Compound	Case	Theory	Remark	Result
gallium zinc oxide (amorphous, 1 Ga per 2 Zn)	Zn atom (bonded to 4 O; 2.50 Å from the defect) at interstitial H (charge -1; as a hydroxyl; nearest metals Ga at 2.4 Å, Zn at 2.5 Å, Zn at 2.5 Å, Zn at 2.7 Å and Zn at 2.7 Å)	DFT (r2SCAN)	not checked against measurements; a learned potential made the glass; metals trap two of the electrons, and in HSE06 such forms are almost never as stable as charge +1; includes a lasting rearrangement of the glass; without the cell's charged background, about 0.2 eV higher per unit of positive charge; with the core hole its sign may differ	Zn 1s binding energy shift in the initial-state approximation, relative to the Zn mean in the pristine film 0.45 eV; ΔE_B(Zn 1s, initial state) with respect to the same site in the defect-free cell 0.51 eV
gallium zinc oxide (amorphous, 1 Ga per 5 Zn)	Zn atom (bonded to 4 O; 3.78 Å from the defect) (the higher in shift of 2 such) at an O vacancy (charge +2; the missing O was bonded to 1 Ga and 2 Zn; nearest metals Zn at 2.0 Å, Zn at 2.7 Å, Ga at 2.7 Å, Zn at 2.8 Å and Zn at 3.0 Å)	DFT (r2SCAN)	not checked against measurements; a learned potential made the glass; includes a lasting rearrangement of the glass; without the cell's charged background, about 0.2 eV higher per unit of positive charge; with the core hole its sign may differ	Zn 1s binding energy shift in the initial-state approximation, relative to the Zn mean in the pristine film 0.27 eV; ΔE_B(Zn 1s, initial state) with respect to the same site in the defect-free cell -0.14 eV
a-InGaZnO (In:Ga:Zn = 1:1:4)	Zn atom (neighbours O at 1.91, 1.98, 2.07, 2.07 and 2.19 Å; nearest metal Zn at 2.83 Å), defect-free, quenched sample 6	DFT (r2SCAN)	not checked against measurements; a learned potential made the glass	Zn 1s binding energy shift in the initial-state approximation, relative to the Zn mean in the pristine film -0.57 eV
indium zinc oxide (amorphous, 1 In per 5 Zn)	Zn atom (bonded to 4 O; 2.52 Å from the defect) at interstitial H (charge +1; as a hydroxyl; nearest metals Zn at 2.2 Å, Zn at 2.3 Å, Zn at 2.4 Å, Zn at 2.5 Å and Zn at 2.6 Å)	DFT (r2SCAN)	not checked against measurements; a learned potential made the glass; without the cell's charged background, about 0.2 eV higher per unit of positive charge; with the core hole its sign may differ	Zn 1s binding energy shift in the initial-state approximation, relative to the Zn mean in the pristine film 0.18 eV; ΔE_B(Zn 1s, initial state) with respect to the same site in the defect-free cell 0.04 eV
amorphous In-Ga-Zn oxide (In:Ga:Zn = 1:3:6)	Zn atom (bonded to 5 O; 3.50 Å from the defect) at an O vacancy with one H 2.9 Å away (charge -1; as H on metal; the missing O was bonded to 1 Ga and 2 Zn; the metals nearest to the vacant site are Ga at 1.5 Å, Zn at 1.7 Å, Zn at 1.8 Å, Zn at 2.7 Å and Ga at 3.3 Å)	DFT (r2SCAN)	not checked against measurements; a learned potential made the glass; metals trap two of the electrons, and in HSE06 such forms are almost never as stable as charge +1; without the cell's charged background, about 0.2 eV higher per unit of positive charge; with the core hole its sign may differ	Zn 1s binding energy shift in the initial-state approximation, relative to the Zn mean in the pristine film -0.25 eV; ΔE_B(Zn 1s, initial state) with respect to the same site in the defect-free cell -0.35 eV
indium zinc oxide (amorphous, 2 In per 1 Zn)	Zn atom (neighbours O at 1.93, 2.04 and 2.11 Å; H at 1.70 Å; nearest metal Zn at 2.73 Å; 1.7 Å from the defect) at an O vacancy holding one H (charge +1; as H on metal; the missing O was bonded to 1 In and 2 Zn; nearest metals Zn at 1.9 Å, In at 1.9 Å, Zn at 2.4 Å, In at 3.4 Å and In at 3.5 Å)	DFT (r2SCAN)	not checked against measurements; a learned potential made the glass; without the cell's charged background, about 0.2 eV higher per unit of positive charge; with the core hole its sign may differ	Zn 1s binding energy shift in the initial-state approximation, relative to the Zn mean in the pristine film 1.12 eV; ΔE_B(Zn 1s, initial state) with respect to the same site in the defect-free cell 0.87 eV
indium zinc oxide (amorphous, 1 In per 3 Zn)	Zn atom (bonded to 4 O; 3.71 Å from the defect) at an O vacancy holding one H (charge +1; as H on metal; the missing O was bonded to 4 Zn; nearest metals Zn at 1.9 Å, Zn at 2.0 Å, Zn at 2.1 Å, Zn at 2.7 Å and Zn at 3.4 Å)	DFT (r2SCAN)	not checked against measurements; a learned potential made the glass; without the cell's charged background, about 0.2 eV higher per unit of positive charge; with the core hole its sign may differ	Zn 1s binding energy shift in the initial-state approximation, relative to the Zn mean in the pristine film 0.54 eV; ΔE_B(Zn 1s, initial state) with respect to the same site in the defect-free cell 0.13 eV
a-InGaZnO (In:Ga:Zn = 2:1:3)	Zn atom (bonded to 4 O; 3.46 Å from the defect) at an O vacancy holding one H (charge +1; as H on metal; the missing O was bonded to 1 In, 1 Ga and 2 Zn; nearest metals Zn at 1.8 Å, Zn at 1.9 Å, In at 2.2 Å, Ga at 2.3 Å and Zn at 3.4 Å)	DFT (r2SCAN)	not checked against measurements; a learned potential made the glass; without the cell's charged background, about 0.2 eV higher per unit of positive charge; with the core hole its sign may differ	Zn 1s binding energy shift in the initial-state approximation, relative to the Zn mean in the pristine film -0.19 eV; ΔE_B(Zn 1s, initial state) with respect to the same site in the defect-free cell 0.04 eV